crystal, symmetry, case, method, remark, result, experimental value
LiKH2S2, P-4m2, at a pressure of 8 GPa, PET-OMAD-S (machine-learned potential), without LO-TO splitting, highest-frequency Γ mode without LO–TO splitting 2422 1/cm, -
GeSe, P63/mmc, -, PET-OMAD-S (machine-learned potential), doubtful: it includes the strain energy of another functional's geometry, heat of formation -0.17 eV per atom, GeSe (Pnma): formation enthalpy -50.3 kJ/mol (298.15 K)
Mo2SSe3, Pmn21, -, GFN1-xTB (tight binding), doubtful: it relaxed to a cell whose proportions differ from the given one's by over 8%, mh* (harmonic average over directions) 1.443 m_0, -
NiCoSi4, P4/mmm, -2% strain applied along the [001] axis, r2SCAN meta-GGA, -, average DOS within approximately ±0.2 eV of the Fermi level 0.168 states/eV per atom, -
In4P3N, P-43m, -, SevenNet-l3i5 (machine-learned potential), -, K0 60 GPa, -
Cd2Mg2Se3Te, P3m1, +1.2% biaxial strain parallel to (0001), DFT (PBE), -, lowest q = 0 optical phonon frequency ν_opt (minus sign if imaginary) 30.01 1/cm, -
In2SbAs, P-4m2, -, MACE-MPA-0 (machine-learned potential), -, cell volume per atom 32.9 Å^3/atom, -
Co5Pd4Fe2Mn, Pmm2, -, DFT (PBEsol), -, D_calc 9.985 g cm⁻³; mean NN distance 2.514 Å; unit-cell parameter a 3.706 Å; lattice parameter b 3.715 Å; lattice parameter c 10.71 Å; mean bond length between the Co site and its 12 nearest neighbours 2.554 Å, -